compound, symmetry, case, theory, remark, result
Al(CH3)2ClI adsorbed on Al/Cu-terminated η2-CuAl(001) (axes b < c < a), -, -, RPBE//rev-vdW-DF2, the same calculation in rev-vdW-DF2 missed its lab check, "formation energy (reference states: Al(s), CH₄(g), HCl(g), HI(g), H₂(g)) -1.82 eV"
Ga dissolved interstitially in a-SiCN:H with 21% H, -, "ground-state site in each structural model, averaged over models", PBEsol on r2SCAN geometries, not checked against measurements; the glass is a bond-switching model; the guest binds to a flaw of the glass in some cells; inside a band, (+1/+3) defect level above the top of the valence band -0.21 eV
bilayer of GaSe-type GaInS2 (S-Ga-In-S from the bottom) on SnS2 midway between AbC AbbA and AbC BccB stacking, -, "anion positions in capital letters, lowest plane first, strained to remove the lattice mismatch", HSE06-D3(BJ) on r2SCAN+rVV10 geometries, not checked against measurements, ΔV (top vacuum − bottom vacuum) -436.6 mV
amorphous In-Ga-Zn-O (In:Ga:Zn = 1:1:2), -, "Ga atom (bonded to 4 O; 3.59 Å from the defect) at interstitial H (charge -1; as H on metal; nearest metals Ga at 1.6 Å, In at 2.2 Å, Zn at 2.6 Å, Zn at 2.7 Å and Ga at 3.6 Å)", r²SCAN, "not checked against measurements; a learned potential made the glass; usually not the lowest form at this charge; includes a lasting rearrangement of the glass; without the cell's charged background, about 0.2 eV higher per unit of positive charge; with the core hole its sign may differ", Ga 1s BE shift (initial state only) vs. mean Ga BE of the defect-free film -0.31 eV; initial-state Ga 1s core-level shift (CLS) from the same atom's binding energy in the pristine structure -0.33 eV
acid hydrolysis of the Sn–O bond in the SnO₂ cluster model Sn(OH)₃-OSn(OH)₃ by aqueous H₃O⁺, -, "microsolvated by 2 additional H2O, c(etchant) = 1 mol/L, bond hydrolysis", ωB97M-V/SMD//B3LYP-D4, "this method missed its lab check; rough, as its top isn't a saddle; the metal has fewer neighbors than in many solids, so may react far more easily than its film; the metal may hold too few waters; ωB97M-V's barriers on metals are below measured ones; forms with a further bridge, which can be much lower, were left out", gas-phase electronic contribution to ΔG‡ at 25 °C 61.6 kJ/mol; implicit-solvent correction to the activation free energy at 25 °C -16.0 kJ/mol; ΔZPE term of the free-energy barrier ΔG‡ at 25 °C 0.4 kJ/mol; thermal enthalpy contribution to the Gibbs free energy of activation at 25 °C -2.9 kJ/mol; entropic contribution (−TΔS‡) to the Gibbs free energy of activation at 25 °C 5.7 kJ/mol
Cl/Ta(110) with 13.0 Cl atoms nm⁻² adsorbed on the originally clean surface, -, "removal of one surface atom as Ta(g), 0.92 nm² slab cell", r2SCAN+rVV10, not checked against measurements; an upper bound, "removal energy at the easiest site found, with any ligands taken from the surface 10.41 eV"
amorphous oxide of Ga and Zn in the atomic ratio 2:1, -, "O atom (bonded to 2 Ga and 1 Zn; 3.89 Å from the defect) at interstitial H (charge +1; as a hydroxyl; nearest metals Ga at 2.3 Å, Ga at 2.6 Å, Ga at 2.7 Å, Ga at 3.1 Å and Ga at 3.3 Å)", HSE06 on r2SCAN geometries, "such values missed their lab check; a learned potential made the glass; includes a lasting rearrangement of the glass; the sign means little, as η is near 1", ¹⁷O quadrupole coupling constant (C_Q) -5.05 MHz
gas-phase reaction BBrF₂ + HF → BF₃ + HBr, -, -, ωB97X-D3(BJ), -, "ΔS‡(298 K, 1 bar) relative to separated reactants on the singlet surface -143.3 J/(mol K); ΔE_ZPE (singlet TS minus separated reactants) -3.0 kJ/mol"
clean rutile TiO₂ (110) surface, -, "ordered monolayer of the carboxylic acid C12H24O2 (R-COOH → RCOO* + H*, R = undecyl, H* on a surface anion), grafting density 3.49 molecules/nm², 2 per simulation cell", rev-vdW-DF2, this kind of calculation missed its lab check; sensitive to the slab's thickness; such tilts were far too large, average angle between the molecular tails and the surface normal 50 deg
excess helium atom in a-W₂N, -, "in one cell, at the most stable site, with nearby atoms N 2.14, N 2.26, N 2.38, N 2.45, W 2.57, W 2.82, W 2.85, W 2.86, W 2.95, W 3.23, W 3.23, W 3.27 Å away", r²SCAN, a learned potential made the glass, frequency of the lowest of three localized He vibrations with the host held fixed 253 cm-1; frequency of the second-lowest of the three helium vibrational modes with the host held fixed 406 cm-1; highest of the three He vibrational frequencies with host atoms fixed 647 cm-1
zinc-blende InP, F4̄3m, "Be_In–Si_In complex, charge 0, Cs symmetry, local vibrational mode: the 8th highest of 12 found about its light atoms, in a phonon gap", r²SCAN, "its lab check passed, but had no case like this; further local modes may be missing; the cell may be too small", mode frequency (harmonic) 247 cm-1; harmonic frequency with the defect's ²⁸Si replaced by ³⁰Si 247 cm-1
zircon (ZrSiO₄), -, "V_O–Hᵢ complex, charge 0, spin 1/2, about Cs symmetry, nucleus: Zr with 7 O at 2.14 to 2.29 Å, with the most spin", DD-PBE0 on HSE06 geometries, this charge is never the stable one, Voronoi atomic spin population ρ 0.478 electrons
interstitial oxygen close to the interface of SiO₂ with the (112̄0) face of 4H-SiC, -, "1.4 Å into the 4H-SiC from interface 1, bonded to 2 Si at charge +2, bonded to 3 Si at charge -2, Fermi level at the VBM of 4H-SiC, against O2 molecules", r²SCAN, one site in one model; includes a wider rearrangement of the stack; the defect moves or rebonds away from this site; not checked against measurements, formation energy (q = 0) -1.16 eV; formation energy (q = -1) 2.04 eV; formation energy (q = -2) 5.00 eV
"4H-SiC(0001̄) slab whose top C atoms each carry one H, after adsorbing 3.1 HF per nm²", -, 0.98 nm² slab cell, r2SCAN+rVV10, "a rebuilt layer, which a real surface needn't reach; from a provisional projection; on the hexagonally stacked one of this polytype's two terraces", average ICOHP of uncleaved silicon–carbon back bonds before the surface is modified (raised surface Si with 3 added F attached) -7.27 eV; ICOHP on the modified surface averaged over the intact backbonds to C neighbors of a raised surface Si bearing 3 added F -8.11 eV
monoclinic Ga₂O₃, -, "C_O–Hf_Ga complex, charge-state-specific ground-state geometry", DD-r2SCAN, the pair may not be bound; not checked against measurements, "relaxation volume ΔV_rel of the +1 charge state, Fermi energy at the valence band edge 11.9 Å^3; Ω_rel for q = +1 with E_F at the conduction-band minimum 19.1 Å^3; formation energy shift per percent of tensile biaxial (001) strain, q = +1, at E_F = E_V -386 meV/%; rate of change of formation energy with axial tensile strain, stress applied along [100] only, charge +1, electron chemical potential at the valence band maximum -148 meV/%"
amorphous Al2O3 on amorphous InGa3Zn2O8, -, O atom (bonded to 3 Al at 1.83 to 2.06 Å and 1 Sn at 2.18 Å; bonded to the added Sn; 2.0 Å into the amorphous Al2O3 from the interface) at Sn on Ga's site with added H (charge +2; 0.6 Å into the amorphous InGa3Zn2O8 from the interface) in a stack, r2SCAN ΔSCF on HSE06 geometries, atoms' shifts narrowly missed their lab check; one small model of the interface; includes a wider rearrangement of the stack; an unsure alignment, "O 1s core-electron binding energy shift (ΔCEBE), zeroed at the interior average of the amorphous Al₂O₃ film without the defect 0.94 eV"